Computed values

InAlGaP2As in C2
functional: SOGGA
remark: doubtful
mean electron effective mass: 0.34 m_e

triclinic InSb3S2Te4 in P1
functional: OFR2
mean electron effective mass: 0.30 m_e

cubic ordered PbSi0.5Ge0.5O3 in Fm-3m
functional: AM05
mean electron effective mass: 0.23 m_e

triclinic Sb2SnTe4Se in P1
functional: MS-B86bl
mean electron effective mass: 0.56 m_e

orthorhombic Ba3SrPBr5 in Imm2
functional: GGA-PBEsol
mean electron effective mass: 0.49 m_e

monoclinic Sb6S2Te7 in C2/m
functional: GGA-PBEsol
remark: doubtful: the gap is so narrow that the bands may be inverted
mean electron effective mass: 0.17 m_e

monoclinic ordered Mg0.2Zn0.8Se0.2Te0.5S0.3 in Pm
functional: PBEsol+D3(BJ)
mean electron effective mass: 0.12 m_e

orthorhombic Bi3SbS6 in Cmc21
functional: r²SCAN
remark: doubtful
mean electron effective mass: 0.58 m_e

orthorhombic K2AgAuZrS4 in C222
functional: GGA-PBEsol
mean electron effective mass: 0.34 m_e

monoclinic ordered AgSe0.5S1.5 in Cc
functional: LDA
mean electron effective mass: 0.40 m_e

tetragonal CsKCuBrCl6 in I-4m2
functional: r²SCAN
mean electron effective mass: 0.35 m_e

monoclinic Pd2GeO6 in C2/m
functional: r2SCAN+D3(BJ)-ATM
mean electron effective mass: 1.02 m_e

trigonal Hf2ZrS3Se3 in P31m, isolated sheet, 2 monolayers
functional: HSEsol+SOC
mean electron effective mass: 0.41 m_e

Pb2SnSTe2 in P3m1
functional: r²SCAN
mean electron effective mass: 0.16 m_e

monoclinic Ba3ScAlBi4 in Cm
functional: r²SCAN
remark: doubtful
mean electron effective mass: 0.26 m_e

orthorhombic In2AlGa2P3S3 in Pmm2
functional: r²SCAN
mean electron effective mass: 0.21 m_e

AlIn2Si3C3N3 in P31m
functional: r²SCAN
mean electron effective mass: 0.29 m_e

rhombohedral platinum disulfide in R-3m
functional: SCAN
remark: doubtful
mean electron effective mass: 0.35 m_e

tetragonal Cs2KMoBrCl5 in I4mm
functional: optPBE-vdW
remark: doubtful
mean electron effective mass: 2.18 m_e

monoclinic ordered Sn0.8Ge0.2S0.2Se1.8 in Cm
functional: LDA
remark: doubtful: the gap is so narrow that the bands may be inverted
mean electron effective mass: 0.36 m_e

orthorhombic scandium oxychloride in Pmmn
functional: HSE06+D3
remark: doubtful
mean electron effective mass: 1.75 m_e

monoclinic strontium metavanadate in C2/c
functional: PBEsol+U
mean electron effective mass: 2.48 m_e

monoclinic CsAsH in C2/m
functional: GGA-PBEsol
remark: doubtful
mean electron effective mass: 0.41 m_e

MgLu2TiO6 in P21/c
functional: r2SCAN+rVV10
mean electron effective mass: 1.89 m_e

orthorhombic strontium metasilicate in Pna21
functional: LDA
mean electron effective mass: 0.48 m_e

monoclinic Mg4ZnCdO6 in C2
functional: r²SCAN
mean electron effective mass: 0.30 m_e

tetragonal RaSr2F6 in I4/mmm
functional: GGA-PBEsol
mean electron effective mass: 0.52 m_e

rhombohedral LiCrSe2 in R-3m
functional: HISS
mean electron effective mass: 0.71 m_e

monoclinic WMo2S6 in Cm, isolated sheet, 1 ML
functional: rVV10
mean electron effective mass: 0.43 m_e

tetragonal RbClF in I4/mmm
functional: r²SCAN
mean electron effective mass: 1.77 m_e

Cd2ZnTe3 in C2
functional: r2SCAN+D4
mean electron effective mass: 0.10 m_e

orthorhombic Al2SSe2 in Imm2
functional: GGA-PBEsol
mean electron effective mass: 0.37 m_e